Simulation summary

CoRhAs2 [P-3m1] | PBEsol+DMFT | largest screened d-shell local moment in the paramagnetic phase: 0.156 μ_B | largest instantaneous d-electron local moment: 1.375 μ_B | quasiparticle mass enhancement factor m*/mb: 1.224
VS2 [Fmm2] | PBEsol+DMFT | largest screened d-shell local moment in the paramagnetic phase: 0.460 μ_B | largest instantaneous d-electron local moment: 1.804 μ_B | quasiparticle mass enhancement factor m*/mb: 1.469
SiMnSe4 [C2/m], -1% biaxial strain in the (100) plane | PBEsol+DMFT | largest screened d-shell local moment in the paramagnetic phase: 3.115 μ_B | largest instantaneous d-electron local moment: 3.355 μ_B
FeSi3Zr2 [P6_3/mmc] | PBEsol+DMFT | largest screened d-shell local moment in the paramagnetic phase: 0.351 μ_B | largest instantaneous d-electron local moment: 1.704 μ_B | quasiparticle mass enhancement factor m*/mb: 1.220
Co4Ni [Immm], +1% biaxial strain in the (100) plane | PBEsol+DMFT | largest screened d-shell local moment in the paramagnetic phase: 0.838 μ_B | largest instantaneous d-electron local moment: 1.629 μ_B | quasiparticle mass enhancement factor m*/mb: 2.248
HfMn2P2 [I4/mmm] | PBEsol+DMFT | largest screened d-shell local moment in the paramagnetic phase: 0.307 μ_B | largest instantaneous d-electron local moment: 1.826 μ_B | quasiparticle mass enhancement factor m*/mb: 1.330
La2PdPtGe2N2 [P-4m2], +0.8% uniaxial strain along [110] | PBEsol+DMFT | largest screened d-shell local moment in the paramagnetic phase: 0.027 μ_B | largest instantaneous d-electron local moment: 0.747 μ_B | quasiparticle mass enhancement factor m*/mb: 1.007
S4SnV [P-3m1] | PBEsol+DMFT | largest screened d-shell local moment in the paramagnetic phase: 0.955 μ_B | largest instantaneous d-electron local moment: 1.919 μ_B | quasiparticle mass enhancement factor m*/mb: 1.883
PdS2 [Pnnm] | PBEsol+DMFT | largest screened d-shell local moment in the paramagnetic phase: 0.110 μ_B | largest instantaneous d-electron local moment: 0.908 μ_B | quasiparticle mass enhancement factor m*/mb: 1.144
F6NiPt [R-3] | PBEsol+DMFT | largest screened d-shell local moment in the paramagnetic phase: 1.901 μ_B | largest instantaneous d-electron local moment: 1.930 μ_B
Al5CoTi2 [P4/mmm] | PBEsol+DMFT | largest screened d-shell local moment in the paramagnetic phase: 0.487 μ_B | largest instantaneous d-electron local moment: 1.648 μ_B | quasiparticle mass enhancement factor m*/mb: 1.446
Co2Cu2GaSb [P-6m2] | PBEsol+DMFT | largest screened d-shell local moment in the paramagnetic phase: 0.247 μ_B | largest instantaneous d-electron local moment: 1.352 μ_B | quasiparticle mass enhancement factor m*/mb: 1.427
ReNb2S3Se3 [P3m1] | PBEsol+DMFT | largest screened d-shell local moment in the paramagnetic phase: 0.133 μ_B | largest instantaneous d-electron local moment: 1.694 μ_B | quasiparticle mass enhancement factor m*/mb: 1.039
SV [Cmcm] | PBEsol+DMFT | largest screened d-shell local moment in the paramagnetic phase: 0.384 μ_B | largest instantaneous d-electron local moment: 1.916 μ_B | quasiparticle mass enhancement factor m*/mb: 1.441
V8Au [I4/mmm] | PBEsol+DMFT | largest screened d-shell local moment in the paramagnetic phase: 0.237 μ_B | largest instantaneous d-electron local moment: 1.924 μ_B | quasiparticle mass enhancement factor m*/mb: 1.311
GaNTi2 [P6_3/mmc], +1.5% uniaxial strain along [0001] | PBEsol+DMFT | largest screened d-shell local moment in the paramagnetic phase: 0.069 μ_B | largest instantaneous d-electron local moment: 1.548 μ_B | quasiparticle mass enhancement factor m*/mb: 1.173
CoCuSe4Sn [Imma], +3% biaxial strain in the (001) plane | PBEsol+DMFT | largest screened d-shell local moment in the paramagnetic phase: 0.154 μ_B | largest instantaneous d-electron local moment: 1.349 μ_B
BeMn3Te4 [P-4m2], +2.25% uniaxial strain along [110], other dimensions held | PBEsol+DMFT | largest screened d-shell local moment in the paramagnetic phase: 4.809 μ_B | largest instantaneous d-electron local moment: 4.829 μ_B
Mn2Sc [Fd-3m], on the lattice of ScOs2 | PBEsol+DMFT | largest screened d-shell local moment in the paramagnetic phase: 2.080 μ_B | largest instantaneous d-electron local moment: 2.857 μ_B
Mg2Al2MnS6 [C2/m] | PBEsol+DMFT | largest screened d-shell local moment in the paramagnetic phase: 4.771 μ_B | largest instantaneous d-electron local moment: 4.794 μ_B
Mn2AlB2 MAB phase [Cmmm], +1% uniaxial strain along [001] | PBEsol+DMFT | largest screened d-shell local moment in the paramagnetic phase: 0.501 μ_B | largest instantaneous d-electron local moment: 1.877 μ_B | quasiparticle mass enhancement factor m*/mb: 1.658
Ru3NiAl6 [Amm2] | PBEsol+DMFT | largest screened d-shell local moment in the paramagnetic phase: 0.121 μ_B | largest instantaneous d-electron local moment: 1.368 μ_B | quasiparticle mass enhancement factor m*/mb: 1.149
Au3Ir3Mo2 [Pmmn] | PBEsol+DMFT | largest screened d-shell local moment in the paramagnetic phase: 0.264 μ_B | largest instantaneous d-electron local moment: 1.837 μ_B | quasiparticle mass enhancement factor m*/mb: 1.112
NiPSbZr2 [P6_3/mmc], +3.6% biaxial strain in the (0001) plane, other dimensions held | PBEsol+DMFT | largest screened d-shell local moment in the paramagnetic phase: 0.046 μ_B | largest instantaneous d-electron local moment: 0.991 μ_B | quasiparticle mass enhancement factor m*/mb: 1.042